Simulation summary

Calculations on tricarbonyl(2,3-dimethylbutadiene)ruthenium adsorbed on clean Ru(0001) surface (surface cell area 1.01 nm²) with r2SCAN+rVV10 yield a molecular adsorption energy (negative if bound) of -4.14 eV.

With HSE06-D3(BJ)//r2SCAN+rVV10, we obtain for bis(cyclopentadienyl)dimethylhafnium adsorbed on a full inhibitor layer of trimethoxy(propyl)silane (bound by Si(nPr)(OMe)3 + H* → SiC5H13O2* + CH4O; 2.5 per nm²) on amorphous HfO2 surface bearing 6.7 OH groups per nm² (surface cell area 1.19 nm²) (remark: not checked against measurements; one patch of a glass that a learned potential made) a molecular adsorption energy (negative if bound) of -0.73 eV.

With optB88-vdW//r2SCAN+rVV10, we obtain for Mo(CO)6 adsorbed on a full inhibitor layer of hexanethiol (bound by HexSH + OH* → C6H13S* + H2O; 4.5 per nm²) on amorphous Al2O3 surface bearing 7.2 OH groups per nm² (surface cell area 1.11 nm²) (remark: not checked against measurements; one patch of a glass that a learned potential made; the slab has a lower form) a molecular adsorption energy (negative if bound) of -0.63 eV.

With RPBE//r2SCAN+rVV10, we obtain for bis(cyclopentadienyl)dimethylhafnium adsorbed on clean W(110) surface (surface cell area 1.13 nm²) (remark: not checked against measurements; the adsorbed molecule has a nearly broken bond) a molecular adsorption energy (negative if bound) of -0.92 eV.

Calculations on RuO4 adsorbed on amorphous SiO2 with a surface F density of 4.1 nm⁻² (surface cell area 1.45 nm²) with r2SCAN+rVV10 (remark: not checked against measurements; one patch of a glass that a learned potential made; the slab has a lower form) yield a molecular adsorption energy (negative if bound) of -0.51 eV.

Calculations on trichloro(cyclopentadienyl)hafnium adsorbed on a full inhibitor layer of acetic acid (bound by AcOH + NH2* → C2H3O2* + NH3; 4.3 per nm²) on amorphous Si3N4, surface groups: 4.3 NH2/nm² + 4.3 NH/nm² (surface cell area 1.16 nm²) with HSE06-D3(BJ)//r2SCAN+rVV10 (remark: not checked against measurements; one patch of a glass that a learned potential made; the slab has a lower form) yield a molecular adsorption energy (negative if bound) of -1.03 eV.

Calculations on (cyclopentadienyl)tris(dimethylamido)hafnium adsorbed on a full inhibitor layer of ethanol (bound by EtOH → C2H5O* + ½ H2; 4.7 per nm²), less one molecule per cell, on clean Cu(111) surface (surface cell area 1.48 nm²) with r2SCAN+rVV10 (remark: not checked against measurements; the inhibitors move aside, over an unknown barrier) yield a molecular adsorption energy (negative if bound) of -0.88 eV.

With r2SCAN+rVV10, we obtain for Mo(CO)6 adsorbed on a full inhibitor layer of 1-hexyne (bound by BuCCH → C6H9* + ½ H2; 5.9 per nm²), less one molecule per cell, on clean Mo(110) surface (surface cell area 1.54 nm²) (remark: not checked against measurements) a molecular adsorption energy (negative if bound) of -0.45 eV.